## Cl_O in amorphous In-Ga-Zn-O (In:Ga:Zn = 1:2:1), where the host O atom was bonded to Ga at 1.95 and 1.98 Å, to Zn at 2.03 Å and to In at 2.16 Å
HISS results
remark: a learned potential made the glass; not checked against measurements; one site in one model
transition level below conduction band (+1/-1): -0.29 eV

## single H trapped at an O vacancy in amorphous In–Ga–O with an In:Ga cation ratio of 1:2, mean of the values at the individual sites
HISS results
remark: a learned potential made the glass; not checked against measurements; some of its traps are shallow in r2SCAN, and may ionise in a larger cell
transition level below conduction band (+1/-1): -0.22 eV
transition level below conduction band (+1/-1, after any downhill hop at each charge): -0.30 eV

## one F atom replacing one O atom in a-InGaZnO4 at a reduced density of 4.75 g/cm³, mean of the values at the individual sites
r2SCAN meta-GGA results
remark: a learned potential made the glass; not checked against measurements; some of its traps are shallow in r2SCAN, and may ionise in a larger cell
transition level below conduction band (+1/-1): -0.50 eV

## oxygen interstitial (O_i) in amorphous In-Ga oxide with In:Ga = 1:1, at a site where it rests at charge 0 as a peroxide ion, with O bonded to Ga at 1.95 Å, and O bonded to Ga at 1.92 Å, Ga at 1.96 Å
DD-PBE0 results
remark: a learned potential made the glass; not checked against measurements, and a related check on crystals missed; a single hole may be bound too weakly; one site in one model
transition level below conduction band (0/-1): 1.26 eV
transition level below conduction band (-1/-2): 1.44 eV
transition level above valence band (0/-1): 2.45 eV
transition level above valence band (-1/-2): 2.27 eV